Task: estimate the transition-state theory on rev-vdW-DF2//r²SCAN+rVV10 result for the reaction MoH(C5H5)2* + H2 → MoH2(C5H5)* + CpH on TiN(111), with a full layer of O in the places of the next N, and H on one O in three, carrying the product of O-H* + MoCp2H2 → O-MoH(C5H5)2* + H2 (0.93 nm² cell, gas at 10 Pa) (remark: not checked against measurements; from a constrained structure, not a true saddle; the precursor's own reaction is doubtful; the reference surface relaxed to a lower form; with estimated vibrations).
Answer: log10(net TOF / s⁻¹) at 150 °C, without competing reactions -10.9, log10(net TOF / s⁻¹) at 250 °C, without competing reactions -8.3, log10(net TOF / s⁻¹) at 350 °C, without competing reactions -6.5 and log10(net TOF / s⁻¹) at 450 °C, without competing reactions -5.2

Task: estimate the transition-state theory on optB88-vdW//r²SCAN+rVV10 result for the reaction HfCp(NMe2)3 → Hf(C5H5)(NMe2)2* + NMe2* (HfCp(NMe2)3 = (cyclopentadienyl)tris(dimethylamido)hafnium) at a full inhibitor layer of 1-octanethiol (bound by OctSH → C8H17S* + ½ H2; 6.1 per nm²) on clean tungsten (110) surface (1.48 nm² periodic slab, gas held at 10 Pa) (remark: not checked against measurements; a structure isn't fully relaxed; a surface atom is drawn up, over an unknown barrier; from a constrained structure, not a true saddle; the final products' energy is unknown; with estimated vibrations).
Answer: log10(net TOF / s⁻¹) at 150 °C, without competing reactions -130.4, log10(net TOF / s⁻¹) at 250 °C, without competing reactions -106.8 and log10(net TOF / s⁻¹) at 350 °C, without competing reactions -90.8

Task: estimate the transition-state theory on r²SCAN+rVV10 result for the reaction [C6H6N]* + ZrCl4 → Cl* + [C6H6N]ZrCl3 at a full inhibitor layer of aniline (bound by aniline + OH* → C6H6N* + H2O; 4.2 per nm²), less one molecule per cell, on amorphous HfO2 surface bearing 6.7 OH groups per nm² (1.19 nm² periodic slab, gas held at 10 Pa) (remark: not checked against measurements; from a constrained structure, not a true saddle; in the adsorbed product the ligand only bridges to the surface; one patch of a glass that a learned potential made; the constraint may raise the top; the products lie above the transition state; with estimated vibrations).
Answer: log10(net TOF / s⁻¹) at 150 °C, without competing reactions -3.9, log10(net TOF / s⁻¹) at 250 °C, without competing reactions -0.6 and log10(net TOF / s⁻¹) at 350 °C, without competing reactions 1.0

Q: What does transition-state theory on optB88-vdW//r²SCAN+rVV10 give for the reaction Si(OH)(OtBu)3 → Si(OtBu)3* + OH* (Si(OH)(OtBu)3 = tris(tert-butoxy)(hydroxy)silane) on clean copper (111) surface (1.48 nm² periodic slab, gas held at 10 Pa) (remark: r2SCAN+rVV10 missed its lab check on sticking probabilities; the product can fall back, so it assumes a further step that takes 1 s; with estimated vibrations)?
A: The log10(net TOF / s⁻¹) at 150 °C, without competing reactions is -14.5, the log10(net TOF / s⁻¹) at 250 °C, without competing reactions is -14.6, the log10(net TOF / s⁻¹) at 350 °C, without competing reactions is -14.8 and the log10(net TOF / s⁻¹) at 450 °C, without competing reactions is -14.9.

Task: estimate the transition-state theory on optB88-vdW//r²SCAN+rVV10 result for the reaction [C6H5S]* + Ru(tmm)(CO)3 → [C6H5S]Ru(tmm)(CO)2* + CO (Ru(tmm)(CO)3 = tricarbonyl(trimethylenemethane)ruthenium) at a full inhibitor layer of benzenethiol (bound by PhSH → C6H5S* + ½ H2; 1.9 per nm²) on clean ruthenium (0001) surface (1.57 nm² periodic slab, gas held at 10 Pa) (remark: not checked against measurements; from a constrained structure, not a true saddle; with estimated vibrations).
Answer: log10(net TOF / s⁻¹) at 150 °C, without competing reactions -6.7, log10(net TOF / s⁻¹) at 250 °C, without competing reactions -5.7 and log10(net TOF / s⁻¹) at 350 °C, without competing reactions -4.9

Q: What does transition-state theory on rev-vdW-DF2//r²SCAN+rVV10 give for the reaction Mo(PhEt)(PhEt·H)* + H2 → MoH(PhEt)(PhEt·H)* + H* (with that H on an atom that held the fragment) on methylated amorphous SiO2 (a model of SiOCH), with 2.8 Si-CH3 and 1.4 OH per nm², carrying the product of O-H* + Mo(PhEt)2 → O-Mo(PhEt)(PhEt·H)* (1.45 nm² cell, gas at 10 Pa) (remark: not checked against measurements; a by-product's leaving isn't counted; a lower path may exist; a product has no bond to the surface, and might desorb; one patch of a glass that a learned potential made; other bonds change too; the precursor's own reaction is doubtful; the product can fall back, so it assumes a further step that takes 1 s; the slab may have a lower form; with estimated vibrations)?
A: The log10(net TOF / s⁻¹) at 150 °C, without competing reactions is -10.7, the log10(net TOF / s⁻¹) at 250 °C, without competing reactions is -10.5, the log10(net TOF / s⁻¹) at 350 °C, without competing reactions is -10.7 and the log10(net TOF / s⁻¹) at 450 °C, without competing reactions is -10.9.

Task: estimate the transition-state theory on rev-vdW-DF2//r²SCAN+rVV10 result for the reaction MoF6 → MoF4* + F* + F* at a full inhibitor layer of butanethiol (bound by BuSH → C4H9S* + ½ H2; 5.9 per nm²), less one molecule per cell, on clean molybdenum (110) surface (1.54 nm² periodic slab, gas held at 10 Pa) (remark: not checked against measurements; from a constrained structure, not a true saddle; the inhibitors move aside, over an unknown barrier; with estimated vibrations).
Answer: log10(net TOF / s⁻¹) at 250 °C, without competing reactions 4.2, log10(net TOF / s⁻¹) at 400 °C, without competing reactions 4.1 and log10(net TOF / s⁻¹) at 550 °C, without competing reactions 4.1

Task: estimate the transition-state theory on r²SCAN+rVV10 result for the reaction MoH2(C5H5)* + H2 → MoH3* + CpH on amorphous Al2O3 with 7.2 OH per nm², carrying the product of O-H* + MoCp2H2 → O-MoH2(C5H5)* + CpH (1.11 nm² periodic slab, gas held at 10 Pa) (remark: not checked against measurements; a lower path may exist; a spin crossing wasn't calculated; one patch of a glass that a learned potential made; the product can fall back, so it assumes a further step that takes 1 s; the slab has a lower form).
Answer: log10(net TOF / s⁻¹) at 150 °C, without competing reactions -18.1, log10(net TOF / s⁻¹) at 250 °C, without competing reactions -16.6, log10(net TOF / s⁻¹) at 350 °C, without competing reactions -15.6 and log10(net TOF / s⁻¹) at 450 °C, without competing reactions -13.1